DFT results

Task: estimate the r2SCAN-D4/SMD//B3LYP-D4 with no outer waters and a literature proton hydration energy result for [Ru(NH₃)₂(H₂O)₄]2+ = [Ru(NH₃)₂(OH)(H₂O)₃]+ + H+ (aqueous) (remark: the same calculation in ωB97M-V/SMD missed its lab check; the method's mean absolute error on like measurements is 4.0 log units).
Answer: pKa at 25 °C 10.8

Q: What does DFT-r2SCAN give for one additional C atom incorporated in an amorphous TiSi matrix (in one cell, at the most stable site, with nearby atoms Si 1.88, Ti 2.04, Ti 2.12, Ti 2.14, Ti 2.20, Ti 2.35 Å away) (remark: a learned potential made the glass)?
A: The vibrational frequency of C in the fixed host (lowest of three modes) is 451 cm⁻¹, the vibrational frequency of C in the fixed host (middle of three modes) is 620 cm⁻¹ and the vibrational frequency of C in the fixed host (highest of three modes) is 670 cm⁻¹.

Task: estimate the scalar-relativistic r2SCAN result for an isolated pair of neutral H and Zn atoms (lowest electronic state found).
Answer: highest occupied orbital energy (0.6 Å apart) -3.57 eV, highest occupied orbital energy (0.7 Å apart) -3.71 eV, highest occupied orbital energy (0.8 Å apart) -3.87 eV, highest occupied orbital energy (0.9 Å apart) -4.03 eV, highest occupied orbital energy (1 Å apart) -4.17 eV and highest occupied orbital energy (1.1 Å apart) -4.31 eV

Q: What does r2SCAN+rVV10 give for the reaction Si-O + NH3 → Si-NH2 + H-O of one molecule with one Si-O bond in amorphous fluorinated silicon oxide (SiOF) with 7 at.% fluorine (simulation cell Si₃₆F₈O₆₈) (for one 1.62 Å bond taken as typical, leaving O linking 2 Si at 150°, attacked Si 4-fold coordinated by O, before uptake of the gas molecule) (remark: the glass is a bond-switching model)?
A: The Bader charge of the attacked Si is 3.28 e and the Bader charge of the leaving O is -1.64 e.

Task: estimate the ωB97M(2)//PBE0-D3(BJ) result for the gas-phase reaction PH2(tBu) + HF → PH(tBu)F + H2.
Answer: reaction enthalpy at 298 K -12.5 kJ/mol

Q: What does r2SCAN+rVV10 give for one H2O molecule in vitreous AlN (most favorable site in one cell, center to nearest glass atom 1.77 Å before insertion, shortest contact after insertion 1.47 Å for H–N, no thermal motion) (remark: a learned potential made the glass; bonds of the glass change; for the intact gas, which may also react with the glass)?
A: The harmonic wavenumber of the guest with the glass held still (7th highest mode) is 520 cm-1, the harmonic wavenumber of the guest with the glass held still (8th highest mode) is 440 cm-1 and the harmonic wavenumber of the guest with the glass held still (9th highest mode) is 240 cm-1.

Q: What does DFT-HSE06 give for interstitial H in amorphous InGaZnO4 of low density (5.53 g/cm³) (mean over sites, Fermi level at the conduction band minimum, against ½H2) (remark: a learned potential made the glass; not checked against measurements)?
A: The formation energy (charge +1) is -0.58 eV and the formation energy (charge -1, counting only the hydride at -1) is 0.83 eV.

Q: What does r2SCAN+rVV10 on rescaled rev-vdW-DF2 geometries give for Ir(111) with one Ir atom 2.2 Å below the surface replaced by Ta (remark: the same calculation in rev-vdW-DF2 missed its lab check on pure metals)?
A: The substitution energy (Ta taken from solid Ta, Ir returned to solid Ir) is -3.08 eV and the segregation energy (from the like site 4.4 Å deep, negative if this site is favored) is -0.68 eV.

Q: What does optB88-vdW//rev-vdW-DF2 give for the loss of one H atom from adsorbed CHCCC to the Ru(101̄5) surface, leaving CCCC* and H* (remark: the same calculation in rev-vdW-DF2 missed its lab check)?
A: The activation barrier from the adsorbed reactant is 0.74 eV.

Q: What does HSE06 (relaxed in HSE06) give for F on O's site in amorphous Ga-Zn oxide (Ga:Zn = 1:2) (at an O site originally bonded to Zn at 1.95 Å, Zn at 1.97 Å, Zn at 2.00 Å, Zn at 2.02 Å, Fermi level at the conduction band minimum, against ½F2 and ½O2) (remark: a learned potential made the glass; not checked against measurements; one site in one model)?
A: The formation energy (charge +1) is -0.66 eV.

Q: What does PBE0-D3(BJ)//ωB97X-D3(BJ) give for gaseous Y(OMe)2 (name: dimethoxoyttrium) (remark: not checked against measurements)?
A: The vertical ionization energy is 5.56 eV, the adiabatic ionization energy is 5.47 eV, the vertical electron affinity is 0.64 eV, the adiabatic electron affinity is 0.70 eV and the anion vertical detachment energy is 0.72 eV.

Q: What does DFT-r2SCAN give for yttrium and fluorine co-doped monoclinic HfO₂ (P21/c) with cation-site and anion-site dopant fractions of 3.12% and 1.56% respectively (fully relaxed, single Hf₃₁YO₆₃F SQS) (remark: not checked against measurements)?
A: The energy relative to the polar Pca21 phase is -58.0 meV per formula unit.